Crystal; Space group; Case; Method; Remark; ΔE_sub [eV]
MnRhCoGe; F-43m, No. 216; Zn_Rh center, 1 in every 8 substituted; PET-OMat-S (machine-learned potential); -; 1.61
TaSnSSe₃; P3m1, No. 156; I_S center, 1 in every 4 substituted; r2SCAN+D3(BJ); -; -0.09
Hf₃Ti₂Se₁₀; P-3m1, No. 164; Cl_Se center (site 3 of 5), 1 in every 30 substituted; r2SCAN+D3(BJ)-ATM; doubtful: it includes the strain energy of another functional's geometry; -0.50
Sr₄CaO₅; I4/m, No. 87; Y_Ca center, 1 in every 4 substituted; SevenNet-0 (machine-learned potential); -; -1.03
LaZr4Se8; R-3m; Br substituting for Se (3-fold site), 1 in 16; r²SCAN; -; 0.15
LaPt₂Ga; Pnma, No. 62; Pd_Pt center (5-fold site), 1 in every 16 substituted; r²SCAN; -; 0.44
CsGeBiBr6; P312; Se substituting for Br, 1 in 18; LDA; doubtful: it includes the strain energy of another functional's geometry; 2.06
YCu₆O₈; Fm-3m, No. 225; B_O center, 1 in every 32 substituted; HSE06; doubtful: it includes the strain energy of another functional's geometry; -2.85